Task: estimate the PET-OMAD-S (machine-learned potential) result for MgZn3Te4 (magnesium zinc telluride) in P-4m2.
Answer: mean lattice thermal conductivity at 300 K 11.53 W/(m K), lattice thermal conductivity across the c axis at 300 K 13.12 W/(m K), lattice thermal conductivity along the c axis at 300 K 8.357 W/(m K) and mean lattice thermal conductivity at 300 K with a single isotope of each element 11.91 W/(m K)

Task: estimate the PET-OMAD-S+D3(BJ) (machine-learned potential) result for Cd3MgS3Se in P3m1.
Answer: mean lattice thermal conductivity at 300 K 4.884 W/(m K), lattice thermal conductivity across the c axis at 300 K 5.735 W/(m K), lattice thermal conductivity along the c axis at 300 K 3.181 W/(m K) and mean lattice thermal conductivity at 300 K with a single isotope of each element 5.011 W/(m K)

Q: What does PET-OMat-S (machine-learned potential) give for GeSi2 in P-3m1 (-3% biaxial strain in the (0001) plane)?
A: The mean lattice thermal conductivity at 300 K is 67.61 W/(m K), the lattice thermal conductivity across the c axis at 300 K is 74.40 W/(m K), the lattice thermal conductivity along the c axis at 300 K is 54.03 W/(m K) and the mean lattice thermal conductivity at 300 K with a single isotope of each element is 77.65 W/(m K).

Task: estimate the PET-MAD-S 1.6 (machine-learned potential) result for zinc-blende InSb in F-43m.
Answer: mean lattice thermal conductivity at 300 K 16.35 W/(m K) and mean lattice thermal conductivity at 300 K with a single isotope of each element 16.45 W/(m K)
In the lab, it shows a thermal conductivity of 0.16 W/(cm K) (300 K, lattice part, n-type).

Task: estimate the PET-OMAD-S (machine-learned potential) result for Ca2SnTe3 in Immm (remark: doubtful).
Answer: mean lattice thermal conductivity at 300 K 3.920 W/(m K) and mean lattice thermal conductivity at 300 K with a single isotope of each element 4.005 W/(m K)

Q: What does r2SCAN give for Ca3MgC4N8 in R-3m?
A: The mean lattice thermal conductivity at 300 K is 8.830 W/(m K), the lattice thermal conductivity across the c axis at 300 K is 8.561 W/(m K), the lattice thermal conductivity along the c axis at 300 K is 9.369 W/(m K) and the mean lattice thermal conductivity at 300 K with a single isotope of each element is 8.902 W/(m K).

Q: What does PBEsol give for zinc-blende BeS?
A: The mean lattice thermal conductivity at 300 K is 185.2 W/(m K) and the mean lattice thermal conductivity at 300 K with a single isotope of each element is 205.3 W/(m K).

Task: estimate the r2SCAN result for Mg7ZnO8 (magnesium zinc oxide) in Cmmm.
Answer: mean lattice thermal conductivity at 300 K 22.34 W/(m K) and mean lattice thermal conductivity at 300 K with a single isotope of each element 23.36 W/(m K)

Task: estimate the PET-OMAD-S (machine-learned potential) result for Ga7AlN8 (gallium aluminum nitride) in R3m.
Answer: mean lattice thermal conductivity at 300 K 109.8 W/(m K), lattice thermal conductivity across the c axis at 300 K 125.1 W/(m K), lattice thermal conductivity along the c axis at 300 K 79.29 W/(m K) and mean lattice thermal conductivity at 300 K with a single isotope of each element 126.8 W/(m K)

Q: What does PET-OMat-S (machine-learned potential) give for Cd5S2Se3 in I-4m2?
A: The mean lattice thermal conductivity at 300 K is 9.066 W/(m K), the lattice thermal conductivity across the c axis at 300 K is 9.944 W/(m K) and the mean lattice thermal conductivity at 300 K with a single isotope of each element is 9.272 W/(m K).

Task: estimate the r2SCAN result for CsSrAs (cesium strontium arsenide) in P4/nmm (remark: doubtful: two programs disagree under PBEsol).
Answer: mean lattice thermal conductivity at 300 K 1.148 W/(m K), lattice thermal conductivity across the c axis at 300 K 1.411 W/(m K), lattice thermal conductivity along the c axis at 300 K 0.623 W/(m K) and mean lattice thermal conductivity at 300 K with a single isotope of each element 1.150 W/(m K)

Task: estimate the PET-OMat-S (machine-learned potential) result for AlBN2 in R3m (at 3 GPa).
Answer: mean lattice thermal conductivity at 300 K 29.46 W/(m K), lattice thermal conductivity across the c axis at 300 K 24.09 W/(m K), lattice thermal conductivity along the c axis at 300 K 40.21 W/(m K) and mean lattice thermal conductivity at 300 K with a single isotope of each element 29.78 W/(m K)

Task: estimate the r2SCAN result for Mg2ZnO3 (magnesium zinc oxide) in I4/mmm (uniaxial strain ε = -1.2% along [110]).
Answer: mean lattice thermal conductivity at 300 K 22.10 W/(m K), lattice thermal conductivity across the c axis at 300 K 25.46 W/(m K) and mean lattice thermal conductivity at 300 K with a single isotope of each element 22.91 W/(m K)

Task: estimate the PET-OMAD-S+D3(BJ) (machine-learned potential) result for BaMgAsF in P4/nmm.
Answer: mean lattice thermal conductivity at 300 K 5.191 W/(m K), lattice thermal conductivity across the c axis at 300 K 6.334 W/(m K), lattice thermal conductivity along the c axis at 300 K 2.906 W/(m K) and mean lattice thermal conductivity at 300 K with a single isotope of each element 5.325 W/(m K)

Task: estimate the rev-vdW-DF2 result for montroydite (HgO) (remark: doubtful: two programs disagree under rev-vdW-DF2).
Answer: mean lattice thermal conductivity at 300 K 3.445 W/(m K) and mean lattice thermal conductivity at 300 K with a single isotope of each element 3.455 W/(m K)

Q: What does PET-OMAD-S (machine-learned potential) give for BaZnO2 in Cmcm (+2% biaxial strain in the (010) plane)?
A: The mean lattice thermal conductivity at 300 K is 3.154 W/(m K) and the mean lattice thermal conductivity at 300 K with a single isotope of each element is 3.168 W/(m K).